Computed values

Calculations on the (100) surface of PdSi2Ti2 in P4/mbm, no. 127 (9.3 Å film) with r2SCAN+SOC (remark: doubtful: it includes the strain energy of another functional's geometry) yield an E_surf of 2.17 J/m².
With hybrid DFT (HSE06), we obtain for the (001) surface of BiCuMnSe3 in P2_1/m, no. 11 (16.5 Å film) (remark: not the ground state) an electron affinity χ of 4.85 eV.
With r2SCAN+SOC, we obtain for In3N2P in P3m1 a near-Fermi-level density of states (DOS, window half-width ≈ 0.4 eV) of 0.065 states/eV per atom.
Calculations on a nanosheet of Ag2CdP2S6 in C2/c, no. 15 (1 layer) with rVV10 yield an enthalpy of formation of -0.32 eV atom⁻¹.
With rVV10, we obtain for a nanosheet of AsNi5Te2 in I4/mmm, no. 139 (3 layers) (remark: doubtful) an energy of cleavage of 0.58 J/m².
With rev-vdW-DF2, we obtain for W3MoS8 in Pm (remark: doubtful) an effective mass of electrons of 0.60 m0.
Calculations on a Lu atom occupying an Au lattice site in A15 AuV3 in Pm-3n, no. 223 (25% Lu) with DFT-LDA yield a near-Fermi-level density of states (DOS, window half-width ≈ 0.4 eV) of 1.336 states/eV per atom.
Calculations on the (010) surface of Cd3S2Te in Fdd2, no. 43 (12.8 Å film) with r2SCAN+D4+SOC (remark: doubtful: it includes the strain energy of another functional's geometry) yield an E_surf of 0.41 J/m².
With hybrid DFT (HSE06), we obtain for S substituting for O in ScOF in P41212 (1 in 16) a computed largest gap near EF of 4.639 eV and a computed HOMO-LUMO gap of 4.639 eV.
With r2SCAN+SOC, we obtain for the (110) surface of AuCu2Zn in Pmmm, no. 47 (17.4 Å film) a work function of 4.94 eV.
With MACE-MPA-0 (machine-learned potential), we obtain for a neutral Ti vacancy defect (site 1 of 2) in HfTe10Ti4 in P-3m1, no. 164 (45-atom cell, from the pure elements) (remark: doubtful: it includes the strain energy of another functional's geometry) an energy of formation of 3.44 eV.
Calculations on Ir5W4Zn in P4/mmm, no. 123 with hybrid DFT (HSE06) (remark: doubtful: it includes the strain energy of another functional's geometry) yield an enthalpy of formation of -0.34 eV atom⁻¹.